Relaxed structures from a DFT study of Cl at the coincidence interface of Ir(111) with N-terminated WC-type TaN(0001)

They can include metastable forms and reference structures, such as a clean host or a free molecule. Learned potentials proposed many of the starting structures, and made any amorphous part.

A periodic cell (ClIr92N52Ta39), relaxed in r2SCAN with the first 42 atoms held:
184
Lattice="10.8748 0 0 -5.4374 9.4178 0 -0.4424 0.3898 22.8331" pbc="T T T"
Ta 2.518 2.429 19.241
Ta 5.437 3.144 19.211
Ta 8.373 3.817 19.227
Ta 0.431 4.548 19.25
Ta 3.359 5.335 19.235
Ta 6.307 6.026 19.199
Ta -1.634 6.714 19.235
Ta -3.7 8.926 19.242
Ta 7.546 0.942 19.285
Ta -0.363 1.655 19.287
Ta 1.271 7.481 19.29
Ta 4.24 8.224 19.278
Ta -0.823 9.672 19.267
N 5.052 4.891 20.339
N -2.933 5.482 20.339
N 4.171 2.059 20.404
N 7.041 2.669 20.366
N -0.926 3.288 20.415
N 2.119 4.188 20.413
N -0.013 6.172 20.416
N 3.01 7.044 20.401
N 6.004 7.678 20.366
N -2.02 8.349 20.378
N 9.274 0.473 20.512
N 1.413 1.151 20.454
N 0.789 9.212 20.477
Ir 5.238 0.463 22.201
Ir -0.283 5.341 22.249
Ir -0.427 0.524 22.306
Ir 2.227 0.54 22.324
Ir 7.886 0.484 22.339
Ir 3.841 2.701 22.312
Ir 6.597 2.845 22.31
Ir -1.568 2.986 22.341
Ir 2.414 5.045 22.276
Ir 5.122 5.132 22.324
Ir -3.023 5.276 22.327
Ir 3.671 7.456 22.255
Ir -4.503 7.576 22.338
Ir -1.763 7.695 22.265
Ir 1.035 7.58 22.386
Ir 1.052 2.857 22.463
Ir 6.931 4.034 1.649
Ir -1.254 8.747 1.639
Ir 2.853 1.644 1.704
Ir 5.597 1.65 1.653
Ir 0.108 1.679 1.708
Ir 8.306 1.698 1.674
Ir 1.478 4.042 1.696
Ir 4.215 3.985 1.661
Ir -1.235 4.082 1.678
Ir 2.831 6.342 1.661
Ir -2.616 6.407 1.659
Ir 0.098 6.407 1.672
Ir 5.529 6.358 1.66
Ir -4.011 8.727 1.68
Ir 1.494 8.742 1.678
Ir 4.193 8.72 1.675
Ir 1.476 0.887 3.906
Ir 4.207 0.876 3.871
Ir 6.913 0.881 3.878
Ir 9.619 0.891 3.902
Ir 0.108 3.245 3.877
Ir 2.845 3.217 3.873
Ir 5.558 3.226 3.877
Ir 8.262 3.244 3.876
Ir -1.261 5.606 3.893
Ir 1.48 5.578 3.891
Ir 4.188 5.568 3.878
Ir 6.899 5.587 3.873
Ir 2.837 7.938 3.871
Ir 5.54 7.928 3.896
Ir -2.606 7.956 3.866
Ir 0.122 7.956 3.894
Ir -1.261 2.441 6.094
Ir 1.458 2.448 6.108
Ir 4.193 2.446 6.115
Ir 6.902 2.45 6.116
Ir -2.618 4.807 6.116
Ir 0.096 4.789 6.083
Ir 2.814 4.792 6.119
Ir 5.544 4.786 6.11
Ir 4.189 7.141 6.085
Ir -3.964 7.156 6.093
Ir -1.263 7.168 6.083
Ir 1.476 7.155 6.087
Ir -5.329 9.503 6.079
Ir -2.606 9.516 6.093
Ir 0.12 9.505 6.121
Ir 2.827 9.495 6.103
Ir 0.099 6.368 8.178
Ir 0.056 1.649 8.293
Ir 8.217 1.637 8.325
Ir 2.826 1.685 8.32
Ir -1.302 4.016 8.317
Ir 1.404 4.015 8.335
Ir 4.16 3.98 8.342
Ir 6.886 4.022 8.34
Ir 2.827 6.316 8.322
Ir 5.558 6.327 8.319
Ir -2.588 6.4 8.335
Ir -3.961 8.742 8.289
Ir -1.23 8.747 8.321
Ir 4.193 8.676 8.292
Ir 5.562 1.648 8.35
Ir 1.48 8.664 8.353
Ir 1.414 0.926 10.449
Cl 0.065 6.359 10.409
Ir 5.613 7.904 10.447
Ir 9.553 0.783 10.458
Ir 4.2 1.086 10.498
Ir 7.999 3.116 10.512
Ir -0.127 3.165 10.466
Ir 2.624 3.338 10.526
Ir 4.362 5.396 10.502
Ir 7.085 5.638 10.521
Ir 2.955 7.755 10.471
Ir -2.565 8.105 10.458
Ir 6.852 0.624 10.553
N 4.264 1.932 12.293
N 7.161 2.704 12.279
N 2.148 4.09 12.315
N 5.034 4.831 12.286
N -2.908 5.589 12.31
N 0.917 9.22 12.313
N 9.291 0.536 12.415
N 1.318 1.177 12.416
N -0.674 3.382 12.357
N 2.927 7.122 12.35
N 5.86 7.772 12.412
N -2.104 8.384 12.359
N 0.049 6.296 12.549
Ta 4.642 0.236 13.459
Ta 7.563 1.013 13.481
Ta -0.365 1.71 13.539
Ta 2.593 2.425 13.472
Ta 5.486 3.154 13.464
Ta 8.432 3.877 13.452
Ta 0.49 4.615 13.518
Ta 3.379 5.349 13.452
Ta 6.295 6.026 13.461
Ta -1.628 6.744 13.518
Ta 1.278 7.52 13.524
Ta 4.218 8.231 13.534
Ta -3.717 8.942 13.536
N 5.054 4.84 14.946
N 9.234 0.496 15.007
N 1.301 1.215 15.002
N 4.223 1.937 14.955
N 7.151 2.661 14.955
N -0.796 3.379 14.986
N 2.147 4.119 14.968
N -2.889 5.538 14.959
N 2.965 7.018 14.987
N 5.889 7.731 14.993
N -2.051 8.459 14.984
N 0.862 9.195 14.979
N 0.042 6.282 15.065
Ta 5.47 3.14 16.345
Ta 7.562 0.967 16.386
Ta -0.381 1.69 16.401
Ta 2.547 2.421 16.37
Ta 8.399 3.855 16.357
Ta 0.454 4.588 16.388
Ta 3.379 5.319 16.358
Ta 6.308 6.036 16.35
Ta -1.635 6.761 16.38
Ta 1.288 7.492 16.401
Ta 4.216 8.214 16.394
Ta -3.724 8.939 16.384
Ta -0.801 9.666 16.37
N 5.04 4.834 17.733
N -2.896 5.54 17.74
N 9.239 0.475 17.814
N 1.297 1.207 17.781
N 4.211 1.936 17.763
N 7.135 2.636 17.757
N -0.81 3.362 17.776
N 2.115 4.111 17.764
N 0.035 6.273 17.794
N 2.949 7.009 17.786
N 5.894 7.726 17.763
N -2.043 8.457 17.768
N 0.865 9.179 17.811

A periodic cell (ClIr93N52Ta39), relaxed in r2SCAN with the first 42 atoms held:
185
Lattice="10.8748 0 0 -5.4374 9.4178 0 -0.4424 0.3898 22.8331" pbc="T T T"
Ta 2.518 2.429 19.241
Ta 5.437 3.144 19.211
Ta 8.373 3.817 19.227
Ta 0.431 4.548 19.25
Ta 3.359 5.335 19.235
Ta 6.307 6.026 19.199
Ta -1.634 6.714 19.235
Ta -3.7 8.926 19.242
Ta 7.546 0.942 19.285
Ta -0.363 1.655 19.287
Ta 1.271 7.481 19.29
Ta 4.24 8.224 19.278
Ta -0.823 9.672 19.267
N 5.052 4.891 20.339
N -2.933 5.482 20.339
N 4.171 2.059 20.404
N 7.041 2.669 20.366
N -0.926 3.288 20.415
N 2.119 4.188 20.413
N -0.013 6.172 20.416
N 3.01 7.044 20.401
N 6.004 7.678 20.366
N -2.02 8.349 20.378
N 9.274 0.473 20.512
N 1.413 1.151 20.454
N 0.789 9.212 20.477
Ir 5.238 0.463 22.201
Ir -0.283 5.341 22.249
Ir -0.427 0.524 22.306
Ir 2.227 0.54 22.324
Ir 7.886 0.484 22.339
Ir 3.841 2.701 22.312
Ir 6.597 2.845 22.31
Ir -1.568 2.986 22.341
Ir 2.414 5.045 22.276
Ir 5.122 5.132 22.324
Ir -3.023 5.276 22.327
Ir 3.671 7.456 22.255
Ir -4.503 7.576 22.338
Ir -1.763 7.695 22.265
Ir 1.035 7.58 22.386
Ir 1.052 2.857 22.463
Ir 6.93 4.047 1.649
Ir -1.26 8.771 1.635
Ir 0.109 1.703 1.713
Ir 2.857 1.663 1.704
Ir 5.594 1.668 1.659
Ir 8.307 1.715 1.675
Ir 4.214 4.003 1.663
Ir -1.236 4.1 1.676
Ir 1.477 4.059 1.692
Ir -2.62 6.429 1.654
Ir 0.093 6.43 1.668
Ir 2.831 6.36 1.658
Ir 5.527 6.373 1.657
Ir -4.004 8.75 1.672
Ir 4.193 8.738 1.681
Ir 1.489 8.763 1.674
Ir 1.471 0.917 3.903
Ir 4.206 0.914 3.887
Ir 6.917 0.915 3.883
Ir 9.618 0.919 3.899
Ir 0.101 3.281 3.89
Ir 2.838 3.254 3.871
Ir 5.561 3.261 3.87
Ir 8.263 3.276 3.881
Ir -1.261 5.64 3.879
Ir 1.463 5.617 3.867
Ir 4.189 5.608 3.879
Ir 6.9 5.62 3.871
Ir -2.611 7.978 3.89
Ir 0.124 7.99 3.888
Ir 2.837 7.971 3.868
Ir 5.544 7.971 3.871
Ir 0.108 0.132 6.087
Ir 2.835 0.138 6.091
Ir 5.562 0.135 6.121
Ir 8.265 0.12 6.114
Ir -1.27 2.493 6.115
Ir 1.457 2.481 6.096
Ir 4.192 2.484 6.101
Ir 6.907 2.494 6.121
Ir -2.631 4.85 6.114
Ir 0.085 4.848 6.095
Ir 2.81 4.836 6.067
Ir 5.538 4.836 6.109
Ir -3.967 7.203 6.086
Ir -1.255 7.213 6.088
Ir 1.453 7.201 6.079
Ir 4.183 7.188 6.101
Ir 1.374 4.013 8.247
Ir 2.817 6.372 8.201
Ir 0.047 1.714 8.322
Ir 2.82 1.723 8.307
Ir 5.556 1.714 8.342
Ir 8.22 1.671 8.326
Ir 4.149 4.066 8.296
Ir 6.855 4.08 8.337
Ir 0.074 6.446 8.258
Ir 5.56 6.402 8.309
Ir -2.572 6.475 8.331
Ir 4.215 8.732 8.301
Ir -3.954 8.794 8.298
Ir -1.215 8.825 8.327
Ir -1.326 4.109 8.361
Ir 1.463 8.701 8.363
Cl 2.174 5.739 10.326
Ir 5.657 7.957 10.445
Ir -2.528 8.133 10.448
Ir 9.562 0.833 10.47
Ir 1.434 0.994 10.458
Ir 4.204 1.167 10.519
Ir -0.147 3.301 10.508
Ir 2.633 3.34 10.464
Ir 7.146 5.67 10.544
Ir -1.037 5.928 10.507
Ir 3.04 7.883 10.542
Ir 6.854 0.615 10.55
Ir 7.959 3.088 10.556
Ir 5.332 3.723 10.59
N 0.003 6.25 12.247
N 5.005 4.721 12.287
N 0.913 9.177 12.294
N 9.315 0.535 12.433
N 1.321 1.133 12.438
N 4.207 1.833 12.382
N 7.224 2.632 12.354
N -0.695 3.291 12.392
N 2.209 3.974 12.363
N -2.935 5.518 12.353
N 2.996 7.068 12.382
N 5.877 7.76 12.407
N -2.1 8.386 12.368
Ta 7.574 0.937 13.513
Ta 2.573 2.375 13.538
Ta 5.495 3.09 13.481
Ta 8.439 3.833 13.497
Ta 0.496 4.592 13.456
Ta 3.385 5.303 13.487
Ta 6.27 5.984 13.455
Ta -1.63 6.696 13.473
Ta 1.272 7.455 13.45
Ta 4.205 8.194 13.531
Ta -3.715 8.878 13.545
Ta -0.772 9.592 13.464
Ta -0.348 1.674 13.574
N 5.059 4.806 14.947
N 9.229 0.461 15.022
N 1.301 1.178 15.023
N 4.231 1.907 14.984
N 7.149 2.625 14.975
N -0.795 3.354 14.997
N 2.133 4.09 14.977
N -2.886 5.509 14.962
N 0.042 6.245 14.955
N 2.959 6.989 14.99
N 5.888 7.693 14.994
N -2.043 8.41 14.98
N 0.865 9.147 14.972
Ta 7.561 0.939 16.395
Ta -0.38 1.667 16.413
Ta 2.547 2.397 16.387
Ta 5.471 3.115 16.361
Ta 8.402 3.834 16.37
Ta 0.453 4.567 16.367
Ta 3.373 5.298 16.361
Ta 6.309 6.011 16.351
Ta -1.633 6.732 16.36
Ta 1.288 7.465 16.374
Ta 4.213 8.188 16.397
Ta -3.722 8.908 16.387
Ta -0.798 9.635 16.374
N 5.039 4.821 17.736
N -2.893 5.529 17.739
N 9.24 0.46 17.818
N 1.297 1.188 17.786
N 4.213 1.917 17.769
N 7.137 2.618 17.765
N -0.805 3.351 17.777
N 2.11 4.101 17.764
N 0.034 6.258 17.776
N 2.942 6.995 17.78
N 5.894 7.711 17.762
N -2.041 8.436 17.765
N 0.865 9.158 17.807

A periodic cell (Ir93N52Ta39), relaxed in r2SCAN with the first 42 atoms held:
184
Lattice="10.8748 0 0 -5.4374 9.4178 0 -0.4424 0.3898 22.8331" pbc="T T T"
Ta 2.518 2.429 19.241
Ta 5.437 3.144 19.211
Ta 8.373 3.817 19.227
Ta 0.431 4.548 19.25
Ta 3.359 5.335 19.235
Ta 6.307 6.026 19.199
Ta -1.634 6.714 19.235
Ta -3.7 8.926 19.242
Ta 7.546 0.942 19.285
Ta -0.363 1.655 19.287
Ta 1.271 7.481 19.29
Ta 4.24 8.224 19.278
Ta -0.823 9.672 19.267
N 5.052 4.891 20.339
N -2.933 5.482 20.339
N 4.171 2.059 20.404
N 7.041 2.669 20.366
N -0.926 3.288 20.415
N 2.119 4.188 20.413
N -0.013 6.172 20.416
N 3.01 7.044 20.401
N 6.004 7.678 20.366
N -2.02 8.349 20.378
N 9.274 0.473 20.512
N 1.413 1.151 20.454
N 0.789 9.212 20.477
Ir 5.238 0.463 22.201
Ir -0.283 5.341 22.249
Ir -0.427 0.524 22.306
Ir 2.227 0.54 22.324
Ir 7.886 0.484 22.339
Ir 3.841 2.701 22.312
Ir 6.597 2.845 22.31
Ir -1.568 2.986 22.341
Ir 2.414 5.045 22.276
Ir 5.122 5.132 22.324
Ir -3.023 5.276 22.327
Ir 3.671 7.456 22.255
Ir -4.503 7.576 22.338
Ir -1.763 7.695 22.265
Ir 1.035 7.58 22.386
Ir 1.052 2.857 22.463
Ir -1.256 8.77 1.643
Ir 0.114 1.708 1.722
Ir 2.856 1.666 1.716
Ir 5.595 1.669 1.662
Ir 8.309 1.718 1.679
Ir 4.216 4.006 1.667
Ir 6.932 4.05 1.654
Ir -1.232 4.102 1.681
Ir 1.481 4.062 1.699
Ir -2.616 6.43 1.666
Ir 0.099 6.431 1.678
Ir 2.835 6.362 1.664
Ir 5.53 6.375 1.664
Ir -4.002 8.749 1.69
Ir 4.197 8.743 1.686
Ir 1.493 8.763 1.679
Ir 1.478 0.925 3.919
Ir 4.212 0.918 3.897
Ir 6.921 0.919 3.888
Ir 9.624 0.926 3.908
Ir 0.11 3.292 3.907
Ir 2.843 3.26 3.884
Ir 5.565 3.264 3.877
Ir 8.269 3.28 3.888
Ir -1.25 5.643 3.893
Ir 1.472 5.621 3.889
Ir 4.189 5.607 3.895
Ir 6.905 5.621 3.883
Ir -2.601 7.982 3.902
Ir 0.134 7.989 3.909
Ir 2.842 7.974 3.876
Ir 5.541 7.969 3.896
Ir 0.12 0.146 6.1
Ir 2.848 0.144 6.101
Ir 5.57 0.141 6.131
Ir 8.273 0.125 6.118
Ir -1.254 2.501 6.124
Ir 1.47 2.503 6.127
Ir 4.192 2.506 6.126
Ir 6.911 2.502 6.128
Ir 5.541 4.845 6.124
Ir -2.616 4.856 6.127
Ir 0.105 4.859 6.129
Ir 2.817 4.861 6.122
Ir -3.953 7.205 6.101
Ir -1.235 7.216 6.115
Ir 1.475 7.2 6.117
Ir 4.2 7.197 6.103
Ir 0.067 1.733 8.322
Ir 2.826 1.739 8.321
Ir 5.568 1.728 8.344
Ir 8.236 1.681 8.328
Ir 6.864 4.087 8.343
Ir 0.14 6.441 8.335
Ir 2.822 6.409 8.332
Ir 5.569 6.404 8.321
Ir -2.551 6.482 8.337
Ir 4.213 8.727 8.309
Ir -3.944 8.8 8.301
Ir -1.198 8.834 8.341
Ir -1.304 4.117 8.36
Ir 1.419 4.096 8.368
Ir 4.12 4.106 8.362
Ir 1.483 8.702 8.38
Ir 5.651 7.949 10.436
Ir -2.528 8.122 10.446
Ir 9.574 0.839 10.469
Ir 1.435 0.975 10.454
Ir 4.224 1.154 10.513
Ir -0.135 3.302 10.51
Ir 2.624 3.313 10.505
Ir 7.158 5.659 10.54
Ir -1.002 5.927 10.52
Ir 3.016 7.811 10.509
Ir 6.858 0.616 10.559
Ir 7.963 3.081 10.562
Ir 5.342 3.719 10.596
N 0.013 6.243 12.224
N 2.958 6.932 12.247
N 2.197 4.048 12.294
N 5.027 4.711 12.285
N 0.9 9.168 12.281
N 9.3 0.487 12.409
N 1.309 1.121 12.427
N 4.208 1.837 12.368
N 7.216 2.624 12.354
N -0.712 3.279 12.391
N -2.931 5.507 12.351
N 5.866 7.738 12.392
N -2.112 8.378 12.367
Ta 0.486 4.575 13.437
Ta 6.27 5.979 13.446
Ta 1.277 7.449 13.412
Ta 7.569 0.923 13.506
Ta 2.556 2.38 13.502
Ta 5.487 3.079 13.481
Ta 8.433 3.823 13.498
Ta 3.384 5.288 13.455
Ta -1.628 6.693 13.466
Ta 4.181 8.166 13.494
Ta -3.729 8.877 13.542
Ta -0.788 9.591 13.461
Ta -0.363 1.655 13.562
N 5.056 4.802 14.943
N 0.039 6.24 14.937
N 9.221 0.448 15.006
N 1.295 1.177 15.01
N 4.218 1.903 14.972
N 7.144 2.617 14.973
N -0.802 3.343 14.992
N 2.122 4.084 14.953
N -2.888 5.505 14.959
N 2.946 6.98 14.951
N 5.875 7.691 14.98
N -2.05 8.408 14.975
N 0.859 9.142 14.962
Ta 3.369 5.292 16.347
Ta 6.303 6.008 16.346
Ta 7.556 0.932 16.391
Ta -0.385 1.661 16.406
Ta 2.541 2.394 16.375
Ta 5.465 3.111 16.357
Ta 8.398 3.829 16.368
Ta 0.449 4.562 16.358
Ta -1.637 6.729 16.355
Ta 1.283 7.459 16.358
Ta 4.206 8.182 16.381
Ta -3.728 8.905 16.382
Ta -0.804 9.631 16.369
N 5.035 4.82 17.731
N -2.896 5.527 17.737
N 9.238 0.453 17.812
N 1.295 1.187 17.782
N 4.208 1.916 17.765
N 7.134 2.614 17.763
N -0.806 3.348 17.774
N 2.107 4.098 17.757
N 0.033 6.256 17.771
N 2.939 6.99 17.771
N 5.888 7.708 17.757
N -2.045 8.433 17.762
N 0.862 9.153 17.803

A periodic cell (ClIr92N52Ta39), relaxed in r2SCAN with the first 42 atoms held:
184
Lattice="10.8748 0 0 -5.4374 9.4178 0 -0.4424 0.3898 22.8331" pbc="T T T"
Ta 2.518 2.429 19.241
Ta 5.437 3.144 19.211
Ta 8.373 3.817 19.227
Ta 0.431 4.548 19.25
Ta 3.359 5.335 19.235
Ta 6.307 6.026 19.199
Ta -1.634 6.714 19.235
Ta -3.7 8.926 19.242
Ta 7.546 0.942 19.285
Ta -0.363 1.655 19.287
Ta 1.271 7.481 19.29
Ta 4.24 8.224 19.278
Ta -0.823 9.672 19.267
N 5.052 4.891 20.339
N -2.933 5.482 20.339
N 4.171 2.059 20.404
N 7.041 2.669 20.366
N -0.926 3.288 20.415
N 2.119 4.188 20.413
N -0.013 6.172 20.416
N 3.01 7.044 20.401
N 6.004 7.678 20.366
N -2.02 8.349 20.378
N 9.274 0.473 20.512
N 1.413 1.151 20.454
N 0.789 9.212 20.477
Ir 5.238 0.463 22.201
Ir -0.283 5.341 22.249
Ir -0.427 0.524 22.306
Ir 2.227 0.54 22.324
Ir 7.886 0.484 22.339
Ir 3.841 2.701 22.312
Ir 6.597 2.845 22.31
Ir -1.568 2.986 22.341
Ir 2.414 5.045 22.276
Ir 5.122 5.132 22.324
Ir -3.023 5.276 22.327
Ir 3.671 7.456 22.255
Ir -4.503 7.576 22.338
Ir -1.763 7.695 22.265
Ir 1.035 7.58 22.386
Ir 1.052 2.857 22.463
Ir 6.94 4.041 1.647
Ir -1.242 8.756 1.639
Ir 0.123 1.696 1.716
Ir 2.864 1.654 1.706
Ir 5.606 1.657 1.652
Ir 8.319 1.706 1.672
Ir 4.223 3.997 1.663
Ir -1.223 4.09 1.677
Ir 1.492 4.054 1.696
Ir -2.606 6.418 1.66
Ir 0.114 6.417 1.67
Ir 2.841 6.353 1.657
Ir 5.539 6.365 1.664
Ir -3.996 8.736 1.686
Ir 1.506 8.745 1.673
Ir 4.204 8.73 1.683
Ir 1.494 0.905 3.914
Ir 4.224 0.888 3.872
Ir 6.934 0.896 3.867
Ir 9.643 0.908 3.895
Ir 2.86 3.231 3.875
Ir 5.575 3.242 3.865
Ir 0.126 3.27 3.896
Ir 8.285 3.265 3.874
Ir -1.23 5.631 3.875
Ir 1.498 5.592 3.902
Ir 4.203 5.592 3.879
Ir 6.923 5.608 3.873
Ir -2.585 7.969 3.882
Ir 0.144 7.967 3.901
Ir 2.858 7.965 3.885
Ir 5.558 7.953 3.895
Ir 0.137 0.122 6.093
Ir 2.862 0.121 6.103
Ir -1.231 2.479 6.108
Ir 1.488 2.477 6.125
Ir 4.219 2.469 6.111
Ir 6.935 2.457 6.083
Ir -2.574 4.841 6.096
Ir 0.135 4.837 6.109
Ir 2.847 4.818 6.112
Ir 5.569 4.818 6.096
Ir -3.941 7.183 6.102
Ir -1.219 7.187 6.1
Ir 1.496 7.16 6.107
Ir 4.214 7.165 6.096
Ir 0.148 9.516 6.104
Ir 2.852 9.504 6.098
Ir 6.946 3.993 8.184
Ir 5.603 1.638 8.319
Ir 8.274 1.631 8.287
Ir 0.066 1.718 8.329
Ir 2.856 1.713 8.332
Ir 4.203 4.002 8.331
Ir -1.234 4.097 8.332
Ir 2.857 6.332 8.35
Ir -2.536 6.442 8.329
Ir 0.156 6.405 8.331
Ir 5.588 6.353 8.316
Ir 4.232 8.721 8.297
Ir -3.929 8.779 8.291
Ir -1.18 8.781 8.327
Ir 1.458 4.057 8.357
Ir 1.511 8.666 8.357
Ir 1.41 0.974 10.447
Cl 7.038 3.507 10.385
Ir 5.64 7.951 10.446
Ir -2.511 8.133 10.441
Ir 6.838 0.523 10.549
Ir 9.541 0.824 10.462
Ir 4.234 1.107 10.502
Ir -0.129 3.265 10.523
Ir 2.675 3.353 10.511
Ir 4.374 5.429 10.514
Ir -1.012 5.891 10.515
Ir 2.997 7.781 10.471
Ir 7.089 5.805 10.601
N -0.028 6.249 12.238
N 4.243 1.909 12.314
N -0.875 3.354 12.339
N 2.145 4.062 12.294
N 4.983 4.807 12.324
N 2.892 7.091 12.324
N 0.897 9.188 12.315
N 9.257 0.508 12.408
N 1.28 1.139 12.415
N -2.921 5.507 12.371
N 5.836 7.8 12.423
N -2.14 8.396 12.375
N 7.105 2.611 12.49
Ta 0.454 4.564 13.427
Ta 3.342 5.348 13.449
Ta 1.21 7.461 13.447
Ta 7.541 0.968 13.512
Ta -0.383 1.709 13.522
Ta 2.548 2.399 13.48
Ta 5.457 3.139 13.507
Ta 8.365 3.825 13.542
Ta 6.265 6.013 13.481
Ta -1.657 6.712 13.477
Ta 4.177 8.205 13.527
Ta -0.821 9.63 13.454
Ta -3.735 8.909 13.553
N 2.114 4.103 14.946
N 0.018 6.248 14.946
N 9.218 0.474 15.01
N 1.282 1.204 15.002
N 4.196 1.919 14.964
N 7.124 2.635 15.043
N -0.804 3.356 14.986
N 5.033 4.836 14.965
N -2.909 5.532 14.983
N 2.933 6.996 14.969
N 5.867 7.713 14.997
N -2.067 8.432 14.985
N 0.836 9.158 14.969
Ta 7.545 0.947 16.403
Ta -0.392 1.677 16.399
Ta 2.529 2.409 16.37
Ta 5.45 3.127 16.369
Ta 8.388 3.842 16.383
Ta 0.439 4.573 16.356
Ta 3.356 5.308 16.354
Ta 6.291 6.027 16.36
Ta -1.648 6.744 16.363
Ta 1.269 7.472 16.368
Ta 4.197 8.2 16.391
Ta -3.738 8.925 16.387
Ta -0.818 9.646 16.37
N 5.023 4.83 17.738
N -2.902 5.537 17.745
N 9.234 0.465 17.816
N 1.287 1.2 17.781
N 4.197 1.925 17.768
N 7.126 2.622 17.774
N -0.811 3.356 17.776
N 2.098 4.106 17.757
N 0.027 6.262 17.774
N 2.931 7 17.778
N 5.882 7.721 17.765
N -2.051 8.444 17.765
N 0.854 9.161 17.808

A periodic cell (ClIr93N52Ta39), relaxed in r2SCAN with the first 42 atoms held:
185
Lattice="10.8748 0 0 -5.4374 9.4178 0 -0.4424 0.3898 22.8331" pbc="T T T"
Ta 2.518 2.429 19.241
Ta 5.437 3.144 19.211
Ta 8.373 3.817 19.227
Ta 0.431 4.548 19.25
Ta 3.359 5.335 19.235
Ta 6.307 6.026 19.199
Ta -1.634 6.714 19.235
Ta -3.7 8.926 19.242
Ta 7.546 0.942 19.285
Ta -0.363 1.655 19.287
Ta 1.271 7.481 19.29
Ta 4.24 8.224 19.278
Ta -0.823 9.672 19.267
N 5.052 4.891 20.339
N -2.933 5.482 20.339
N 4.171 2.059 20.404
N 7.041 2.669 20.366
N -0.926 3.288 20.415
N 2.119 4.188 20.413
N -0.013 6.172 20.416
N 3.01 7.044 20.401
N 6.004 7.678 20.366
N -2.02 8.349 20.378
N 9.274 0.473 20.512
N 1.413 1.151 20.454
N 0.789 9.212 20.477
Ir 5.238 0.463 22.201
Ir -0.283 5.341 22.249
Ir -0.427 0.524 22.306
Ir 2.227 0.54 22.324
Ir 7.886 0.484 22.339
Ir 3.841 2.701 22.312
Ir 6.597 2.845 22.31
Ir -1.568 2.986 22.341
Ir 2.414 5.045 22.276
Ir 5.122 5.132 22.324
Ir -3.023 5.276 22.327
Ir 3.671 7.456 22.255
Ir -4.503 7.576 22.338
Ir -1.763 7.695 22.265
Ir 1.035 7.58 22.386
Ir 1.052 2.857 22.463
Ir 6.936 4.039 1.648
Ir -1.247 8.752 1.638
Ir 0.116 1.69 1.709
Ir 2.859 1.65 1.698
Ir 5.603 1.656 1.652
Ir 8.314 1.706 1.674
Ir 1.484 4.049 1.694
Ir 4.22 3.991 1.66
Ir -1.229 4.088 1.679
Ir 2.838 6.348 1.66
Ir -2.611 6.414 1.658
Ir 0.103 6.413 1.673
Ir 5.535 6.363 1.659
Ir -4.003 8.736 1.675
Ir 1.502 8.75 1.675
Ir 4.2 8.728 1.675
Ir 1.488 0.899 3.904
Ir 4.217 0.887 3.866
Ir 6.925 0.893 3.875
Ir 9.632 0.907 3.9
Ir 2.856 3.228 3.87
Ir 5.569 3.238 3.875
Ir 0.116 3.261 3.883
Ir 8.273 3.258 3.876
Ir -1.25 5.62 3.895
Ir 1.491 5.59 3.886
Ir 4.203 5.583 3.874
Ir 6.912 5.602 3.873
Ir 5.552 7.948 3.888
Ir -2.597 7.968 3.862
Ir 0.129 7.968 3.894
Ir 2.846 7.952 3.869
Ir 0.134 0.11 6.079
Ir 2.855 0.111 6.089
Ir 5.577 0.106 6.113
Ir 8.29 0.107 6.094
Ir -1.245 2.473 6.112
Ir 1.48 2.462 6.103
Ir 4.212 2.457 6.109
Ir 6.92 2.469 6.111
Ir -2.603 4.824 6.117
Ir 0.117 4.809 6.085
Ir 2.838 4.804 6.101
Ir 5.566 4.8 6.107
Ir -3.94 7.173 6.093
Ir -1.238 7.173 6.11
Ir 1.499 7.175 6.069
Ir 4.22 7.163 6.075
Ir 0.168 6.414 8.201
Ir 0.077 1.682 8.306
Ir 2.846 1.702 8.325
Ir 8.24 1.662 8.329
Ir 1.435 4.002 8.304
Ir 4.185 3.991 8.347
Ir 6.901 4.02 8.327
Ir -1.284 4.062 8.341
Ir 2.916 6.345 8.25
Ir 5.59 6.342 8.321
Ir -2.554 6.436 8.345
Ir 1.513 8.725 8.306
Ir 4.23 8.715 8.278
Ir -3.933 8.77 8.292
Ir -1.191 8.774 8.319
Ir 5.575 1.673 8.351
Cl 1.015 6.331 10.301
Ir 2.989 7.799 10.447
Ir 5.621 7.935 10.445
Ir -2.54 8.116 10.441
Ir 9.571 0.799 10.468
Ir 1.416 0.945 10.457
Ir 4.201 1.077 10.499
Ir 7.992 3.105 10.523
Ir -0.132 3.23 10.491
Ir 2.634 3.32 10.524
Ir 4.376 5.408 10.507
Ir 7.041 5.629 10.502
Ir 6.866 0.64 10.556
Ir -1.198 5.908 10.787
N 4.246 1.922 12.295
N 7.141 2.679 12.287
N 2.129 4.069 12.316
N 5.012 4.816 12.29
N -2.885 5.514 12.299
N 0.89 9.187 12.291
N 9.298 0.513 12.422
N 1.288 1.159 12.421
N -0.714 3.326 12.386
N 2.916 7.113 12.352
N 5.85 7.798 12.414
N -2.136 8.409 12.383
N -0.089 6.214 12.455
Ta 3.356 5.34 13.45
Ta 7.546 0.973 13.481
Ta 2.573 2.408 13.477
Ta 5.474 3.142 13.464
Ta 8.403 3.836 13.491
Ta 0.469 4.575 13.524
Ta 6.272 6.021 13.46
Ta -1.677 6.747 13.543
Ta 1.239 7.489 13.506
Ta 4.176 8.2 13.537
Ta -3.732 8.92 13.546
Ta -0.803 9.644 13.457
Ta -0.381 1.695 13.556
N 5.043 4.837 14.943
N 9.214 0.477 15.014
N 1.291 1.202 15.009
N 4.212 1.925 14.956
N 7.134 2.643 14.96
N -0.807 3.362 14.999
N 2.13 4.106 14.969
N -2.908 5.527 14.962
N 0.025 6.271 15.017
N 2.94 7.004 14.984
N 5.875 7.711 14.994
N -2.063 8.44 14.999
N 0.85 9.173 14.967
Ta 5.459 3.131 16.346
Ta 7.55 0.954 16.387
Ta -0.391 1.678 16.408
Ta 2.539 2.412 16.372
Ta 8.389 3.845 16.366
Ta 0.443 4.578 16.384
Ta 3.366 5.31 16.357
Ta 6.294 6.026 16.351
Ta -1.645 6.75 16.385
Ta 1.276 7.48 16.389
Ta 4.202 8.202 16.395
Ta -3.734 8.928 16.389
Ta -0.81 9.656 16.371
N 5.031 4.828 17.733
N -2.904 5.533 17.743
N 9.233 0.469 17.815
N 1.292 1.202 17.783
N 4.205 1.931 17.764
N 7.128 2.627 17.76
N -0.815 3.357 17.778
N 2.107 4.105 17.763
N 0.031 6.267 17.789
N 2.938 7.002 17.783
N 5.887 7.72 17.764
N -2.049 8.453 17.769
N 0.859 9.171 17.808
